Simulation summary

r²SCANh predicts that Zn2Li3SbO6 in C2/m, #12 has a formation energy per atom of -1.9 eV atom⁻¹.
r²SCAN gives the lead dysprosium oxide PbDy2O2 in I4/mmm, #139 a formation energy per atom of -2.8 eV atom⁻¹.